crystal	system	method	remark	result
InGaZnO4 in the amorphous phase	O atom (neighbours Ga at 1.85 Å (which has 5 O), Ga at 1.89 Å (5 O), Zn at 1.92 Å (5 O); 3.03 Å from the defect) at an O vacancy holding two H (charge 0; as two H on metals; the missing O was bonded to 1 Ga and 2 Zn; nearest metals Zn at 1.5 Å, Zn at 2.7 Å, Zn at 2.8 Å, Zn at 3.5 Å and Ga at 3.5 Å)	HSE06 ΔSCF on r2SCAN geometries	not checked against measurements; a learned potential made the glass; the structure isn't a minimum in HSE06; includes a lasting rearrangement of the glass	ΔBE(O 1s) relative to the O mean in the defect-free film -0.33 eV
(101) face of alpha-cristobalite SiO2 carrying 4.9 hydroxyls per square nanometre as single silanols	O atom (in C2H6InO3; bonded to H and O; accepting 2 H bonds from O, donating an H bond to O) of the adsorbed product of the step O-InMe2* + O3 → O-InMe(CH2-OOOH)* (earlier: InMe3 binds at O-H and loses Me as CH4), θ = 0.61 nm⁻²	HSE06 ΔSCF on r2SCAN+rVV10 geometries	not checked against measurements; the product may have lower forms	O 1s BE shift (reference: O attached to O in O3 vapor) -2.82 eV